[DFT (PBEsol)] Zr3Hf (Pm-3m): lowest zone-center optical phonon frequency (negative if imaginary) = 101.3 cm^-1
[DFT-LDA] Ag2H2OSe (Pm) (remark: doubtful: it relaxed to a cell whose proportions differ from the given one's by over 8%): lowest zone-center optical phonon frequency (negative if imaginary) = 55.56 cm^-1
[DFT (PBE)] WO3 (tungsten trioxide) (Cmcm), -3% uniaxial strain along [100] (remark: doubtful): lowest zone-center optical phonon frequency (negative if imaginary) = -66.42 cm^-1
[PBE+D3(BJ)] AuCuSn8 (C222): lowest zone-center optical phonon frequency (negative if imaginary) = 31.95 cm^-1
[PBE+D3(BJ)] Sb2Te3 (R-3m), -1.5% uniaxial strain along [11-20]: lowest zone-center optical phonon frequency (negative if imaginary) = 51.86 cm^-1
[r2SCAN meta-GGA] Na3As-type sodium antimonide: lowest zone-center optical phonon frequency (negative if imaginary) = 47.46 cm^-1
[PET-OMat-S (machine-learned potential)] WSiC2 (P3m1): lowest zone-center optical phonon frequency (negative if imaginary) = 40.65 cm^-1
[DFT (PBEsol)] pyrochlore ytterbium titanate, +4.5% biaxial strain in the (001) plane: lowest zone-center optical phonon frequency (negative if imaginary) = -135.8 cm^-1, ⟨ε_∞⟩ = 6.132, directionally averaged long-wavelength refractive index = 2.476, extraordinary minus ordinary refractive index = -0.055
[DFT (PBEsol)] NbCo2Pt (P4/mmm): lowest zone-center optical phonon frequency (negative if imaginary) = 130.9 cm^-1
[r2SCAN meta-GGA] fluorite calcium fluoride: lowest zone-center optical phonon frequency (negative if imaginary) = 260.9 cm^-1, ⟨ε_∞⟩ = 2.192 [measured: electronic permittivity = 2.05]
[DFT (PBEsol)] HfB2 (hafnium diboride) (P6/mmm), on the lattice of AlB2: lowest zone-center optical phonon frequency (negative if imaginary) = 546.2 cm^-1
[MACE-MPA-0 (machine-learned potential)] PbSiGe2 (P3m1): lowest zone-center optical phonon frequency (negative if imaginary) = 31.43 cm^-1
[r2SCAN meta-GGA] MoSi2-type HfPd2: lowest zone-center optical phonon frequency (negative if imaginary) = 133.4 cm^-1
[PBE+D3(BJ)] K8SeS3 (Pm-3m): lowest zone-center optical phonon frequency (negative if imaginary) = 74.49 cm^-1
[PET-MAD-S 1.6 (machine-learned potential)] YAgOS (I-4m2): lowest zone-center optical phonon frequency (negative if imaginary) = -245.0 cm^-1
[DFT (PBE)] GaAlSbBi (P3m1), +0.75% biaxial strain in the (0001) plane: lowest zone-center optical phonon frequency (negative if imaginary) = 33.25 cm^-1